PBEsol gives the (100) surface of monoclinic CrPAs (C2/m, No. 12) (10.9 Å thick) (remark: doubtful) a γ_surf of 1.5 J/m2.
PET-OMat-S (machine-learned potential) predicts that the (110) surface of orthorhombic CoPt2Ni (Pmmm, No. 47) (4.3 Å thick) has a γ_surf of 1.7 J/m2.
PET-OMat-S (machine-learned potential) gives the (100) surface of Ga3Al2P2As3 (Imm2) (4.0 Å film) a γ_surf of 0.5 J/m2.
PBEsol predicts that the (110) surface of PtNi3 (P4/mmm) (7.4 Å film) has a γ_surf of 2.4 J/m2.
PBE gives the (100) surface of rutile GeO2 (P42/mnm) (6.6 Å film) (remark: doubtful: it includes the strain energy of another functional's geometry) a γ_surf of 0.8 J/m2.
PBEsol gives the (100) surface of tetragonal LaSbTe (P4/nmm, No. 129) (10.9 Å thick) a γ_surf of 0.9 J/m2.
PBE predicts that the (0001) surface of Na3As-type sodium phosphide (8.8 Å thick) has a γ_surf of 0.3 J/m2.
PBE predicts that the (11-20) surface of trigonal GaAlN2 (P3m1, No. 156) (7.9 Å thick) has a γ_surf of 1.9 J/m2.
SevenNet-0 (machine-learned potential) predicts that the (110) surface of tetragonal niobium phosphide (NbP) (I4_1md, No. 109) (7.1 Å thick) has a γ_surf of 1.7 J/m2.
PBE predicts that the (100) surface of beta-Ga2O3 (C2/m) (11.9 Å film) (remark: doubtful: it includes the strain energy of another functional's geometry) has a γ_surf of 0.5 J/m2.
PBE gives the (100) surface of monoclinic Cu3Al2 (C2/m, No. 12) (10.6 Å thick) (remark: doubtful: it includes the strain energy of another functional's geometry) a γ_surf of 1.4 J/m2.
rSCAN gives the (10-10) surface of aluminum nitride (AlN) (16.2 Å thick) (remark: doubtful: it includes the strain energy of another functional's geometry) a γ_surf of 2.4 J/m2.
EAM (force field) gives the (010) surface of orthorhombic TiCoNi2Al2 (Amm2, No. 38) (8.3 Å thick) a γ_surf of 1.3 J/m2.
PET-OMat-S (machine-learned potential) gives the (100) surface of MnP-type nickel germanide (8.1 Å thick) a γ_surf of 1.6 J/m2.
MACE-MPA-0 (machine-learned potential) gives the (100) surface of orthorhombic HInO2 (Pmn2_1, No. 31) (16.7 Å thick) a γ_surf of 1.2 J/m2.
r²SCAN gives the (010) surface of orthorhombic TiMoCo (Ima2, No. 46) (11.7 Å thick) (remark: doubtful: it includes the strain energy of another functional's geometry) a γ_surf of 2.8 J/m2.
r²SCAN gives the (10-10) surface of HfMnGe (P-62m) (17.0 Å film) (remark: doubtful: it includes the strain energy of another functional's geometry) a γ_surf of 2.4 J/m2.
PBEsol predicts that the (11-20) surface of rhombohedral Ag2Cu2Al (R3m, No. 160) (8.4 Å thick) has a γ_surf of 1.2 J/m2.
PBEsol predicts that the (111) surface of L12-ordered Fe3Pt (4.2 Å thick) has a γ_surf of 2.2 J/m2.
PBEsol gives the (11-20) surface of FeRh2Ni (P-6m2) (7.8 Å film) (remark: doubtful) a γ_surf of 2.9 J/m2.
r²SCAN predicts that the (110) surface of L10 PdNi (7.5 Å thick) (remark: doubtful: it includes the strain energy of another functional's geometry) has a γ_surf of 1.9 J/m2.
RPBE gives the (0001) surface of trigonal Cu2ZrP2 (P-3m1, No. 164) (18.2 Å thick) (remark: doubtful: it includes the strain energy of another functional's geometry) a γ_surf of 0.5 J/m2.
SCAN gives the (0001) surface of hexagonal MoSn2 (P6_222, No. 180) (9.8 Å thick) (remark: doubtful: it includes the strain energy of another functional's geometry) a γ_surf of 1.2 J/m2.
r²SCAN gives the (11-20) surface of rhombohedral MgZn3O4 (R3m, No. 160) (4.8 Å thick) a γ_surf of 1.3 J/m2.
PBE predicts that the (11-20) surface of WC-type niobium nitride (10.3 Å thick) (remark: doubtful: it includes the strain energy of another functional's geometry) has a γ_surf of 2.9 J/m2.
PBE predicts that the (11-20) surface of trigonal GeSiCSn (P3m1, No. 156) (5.6 Å thick) has a γ_surf of 0.9 J/m2.
PBE gives the (101) surface of tetragonal AlIn (P4/mmm, No. 123) (10.3 Å thick) a γ_surf of 0.4 J/m2.
PBEsol predicts that the (111) surface of L12 Fe3Ni (8.0 Å thick) has a γ_surf of 2.6 J/m2.
PET-OMAD-S (machine-learned potential) predicts that the (100) surface of monoclinic ZrTiSi2 (P2_1/m, No. 11) (15.4 Å thick) has a γ_surf of 1.9 J/m2.
PBEsol gives the (11-20) surface of hexagonal SrAlSi (P-6m2, No. 187) (4.2 Å thick) a γ_surf of 1.0 J/m2.
revPBE gives the (010) surface of monoclinic Al3PAsSb (Cm, No. 8) (8.2 Å thick) (remark: doubtful: it includes the strain energy of another functional's geometry) a γ_surf of 0.6 J/m2.
PBEsol predicts that the (010) surface of orthorhombic LiC (Immm, No. 71) (7.2 Å thick) has a γ_surf of 1.0 J/m2.